Simulation summary

Formula	System	Functional	Remark	Thermochemical threshold energy at 0 K [eV]
electron-induced cleavage of a free TeH(CF$_{3}$) molecule into neutral TeH, the CF$_{3}$⁺ fragment ion and 2 outgoing electrons	-	CCSD(T)//ωB97X-D3(BJ)	not checked against measurements	11.18
dissociative ionization of gaseous Si(CF$_{3}$) to Si + CF$_{3}$⁺ + 2 e⁻ by electron impact	-	B2GP-PLYP-D3(BJ)//ωB97X-D3(BJ)	not checked against measurements	11.82
electron-attachment-induced cleavage of vapor-phase MoOCl$_{2}$ into neutral MoOCl and the atomic chlorine anion	-	CCSD(T)//ωB97X-D3(BJ)	not checked against measurements; some of this molecule's thresholds have a large triples correction	0.82
dissociative electron attachment to gas-phase C$_{2}$H$_{5}$F giving CH$_{2}$FCH$_{2}$⁻ (a weakly bound complex of fragments) + H	parent molecule: fluoroethane	PBE0-D3(BJ)//ωB97X-D3(BJ)	not checked against measurements	2.62
gas-phase dissociative ionization e⁻ + Te(SiMe3)F → TeF⁺ + SiMe3 + 2 e⁻	-	PBE0-D3(BJ)//ωB97X-D3(BJ)	not checked against measurements	11.97
the gas-phase dissociative ionization e⁻ + Ti(CF3)(OMe)3 → Ti(OMe)3⁺ + CF3 + 2 e⁻	-	B2GP-PLYP-D3(BJ)//ωB97X-D3(BJ)	not checked against measurements	9.13
the gas-phase dissociative electron attachment e⁻ + WO2F → WO2 + F⁻	-	r2SCAN-D4//ωB97X-D3(BJ)	not checked against measurements	3.07
the gas-phase dissociative ionization e⁻ + disilazane → SiH3NHSiH2⁺ + H + 2 e⁻	-	ωB97M-V//ωB97X-D3(BJ)	not checked against measurements	10.40
gas-phase dissociative ionization e⁻ + NEtMe2 → (CH3)2NCHCH3 + H⁺ + 2 e⁻	parent molecule: ethyldimethylamine	CCSD(T)//ωB97X-D3(BJ)	-	17.50
gas-phase DEA reaction CH$_{2}$F + e⁻ → CH$_{2}$⁻ + F	-	PBE0-D3(BJ)//ωB97X-D3(BJ)	not checked against measurements	4.57
gas-phase EI fragmentation pathway RhS$_{2}$ + e⁻ → RhS + S⁺ + 2e⁻	-	B2GP-PLYP-D3(BJ)//ωB97X-D3(BJ)	not checked against measurements; a ground state's spin is unsure; a species has a lower, rearranged form	13.66
electron-attachment-induced cleavage of vapor-phase WSF$_{3}$ into neutral WF$_{3}$ and the atomic sulfur anion	-	PBE0-D3(BJ)//ωB97X-D3(BJ)	not checked against measurements; a ground state's spin is unsure	2.84